Calculated properties

iPrOH adsorbed on bare Ta(110) (coverage 0.81 per nm², intact) was studied in rev-vdW-DF2 (remark: the same calculation in r2SCAN+rVV10 missed its lab check; at best metastable, as a reacted form is lower in r2SCAN+rVV10), where its adsorbate binding energy Eb (more negative = stronger binding) equals -1.11 eV.
Within r²SCAN+rVV10, SiH4 adsorption on the bare tetragonal-phase SrTiO3(001) slab, SrO termination (coverage 0.83 per nm², intact) (remark: not checked against measurements; the real surface's reconstruction is left out) is found to have an adsorbate binding energy Eb (more negative = stronger binding) of -1.32 eV.
Within r²SCAN+rVV10 in VASP, AlMe2(OiPr) adsorbed on bare AlN(10-10) (coverage 0.59 per nm², intact) (remark: not checked against measurements; counts from the monomer, though the vapour can be largely dimers; at best metastable, as a reacted form is lower in r2SCAN+rVV10) is found to have an adsorbate binding energy Eb (more negative = stronger binding) of -4.15 eV.
Within RPBE//rev-vdW-DF2, adsorbed C2H6 on Al/Ir-terminated IrAl(110) (remark: the same calculation in rev-vdW-DF2 missed its lab check) is found to have an adsorption energy ΔE_ads (exothermic negative) of 0.12 eV and an E_f (vs. CH4(g), H2(g)) of 0.95 eV.
adsorbed C2H4 on Co/Si-terminated CoSi(100) was studied in r²SCAN+rVV10//rev-vdW-DF2 (remark: the same calculation in rev-vdW-DF2 missed its lab check; the slab's lower magnetic state isn't used), where its adsorption energy ΔE_ads (exothermic negative) equals -1.47 eV and its E_f (vs. CH4(g), H2(g)) equals 1.15 eV.
Within RPBE-D3//r²SCAN+rVV10, Si(100)-(2×1) with one H on each dimer atom and adsorbed SiH3 (coverage 0.85 per nm², intact) (remark: not checked against measurements; a bond of the surface opens) is found to have an adsorbate binding energy Eb (more negative = stronger binding) of -0.76 eV.
GaMe3 adsorbed on amorphous SiO2 with 4.1 F per nm² (coverage 0.69 per nm², intact) was studied in RPBE-D3//r²SCAN+rVV10 (remark: not checked against measurements; one small patch, and a learned potential made the glass; the surface is metastable, as it has a lower form), where its adsorbate binding energy Eb (more negative = stronger binding) equals -0.48 eV.
Within rev-vdW-DF2//r²SCAN+rVV10, ZrCl4 adsorbed on monolayer MoS2 (freestanding) (coverage 0.72 per nm², intact) (remark: not checked against measurements) is found to have an adsorbate binding energy Eb (more negative = stronger binding) of -0.42 eV.
Within optB88-vdW//rev-vdW-DF2, MoOCl4 adspecies on the Si termination of tetragonal MoSi2(112) (remark: the same calculation in rev-vdW-DF2 missed its lab check; the surface itself rearranges) is found to have an adsorption energy ΔE_ads (exothermic negative) of -2.97 eV and a ΔE_form (ref. Mo(s), HCl(g), H2O(g), H2(g)) of -4.12 eV.
Mo(CH2CHCH2)Cp(CO)2 adsorbed on Mo(110) was studied in r²SCAN+rVV10//rev-vdW-DF2 (remark: the same calculation in rev-vdW-DF2 missed its lab check), where its adsorption energy ΔE_ads (exothermic negative) equals -5.74 eV and its ΔE_form (ref. Mo(s), CH4(g), H2O(g), H2(g)) equals 8.36 eV.
GaCl3 adsorbate on a hydroxylated TiO2(001) anatase surface with a terminal OH coverage of 4.7 per nm² (coverage 0.78 per nm², intact) was studied in ωB97M-V//r²SCAN+rVV10 (remark: not checked against measurements; the real surface's reconstruction is left out; counts from the monomer, though the vapour can be largely dimers), where its adsorbate binding energy Eb (more negative = stronger binding) equals -1.72 eV.
COS adsorbed on hydroxylated α-Al2O3(0001), with 15.3 bridging OH per nm² (coverage 0.73 per nm², intact) was studied in r²SCAN+rVV10 (remark: not checked against measurements), where its adsorbate binding energy Eb (more negative = stronger binding) equals -0.34 eV.
HCl on an initially clean (110) surface of InP (coverage 0.68 per nm², intact) was studied in rev-vdW-DF2//r²SCAN+rVV10 (remark: the same calculation in r2SCAN+rVV10 missed its lab check; at best metastable, as a reacted form is lower in r2SCAN+rVV10), where its adsorbate binding energy Eb (more negative = stronger binding) equals -0.29 eV.
Within ωB97M-V//r²SCAN+rVV10, Hf(NMe2)4 adsorbed on 4H-SiC(0001), with one H on each top Si atom (coverage 1.02 per nm², intact) (remark: not checked against measurements) is found to have an adsorbate binding energy Eb (more negative = stronger binding) of -0.74 eV.
SiBr2Cl2 on the Si-terminated (111) surface of C54-phase TiSi2 was studied in r²SCAN+rVV10//rev-vdW-DF2 (remark: the same calculation in rev-vdW-DF2 missed its lab check), where its adsorption energy ΔE_ads (exothermic negative) equals -0.45 eV and its formation energy relative to HCl(g), SiH4(g), HBr(g) and H2(g) equals -3.67 eV.
Within rev-vdW-DF2//r²SCAN+rVV10, TiCl4 on an initially clean (110) surface of In0.5Ga0.5As (coverage 0.69 per nm², intact) (remark: the same calculation in r2SCAN+rVV10 missed its lab check; the alloy is an ordered stand-in) is found to have an adsorbate binding energy Eb (more negative = stronger binding) of -0.81 eV.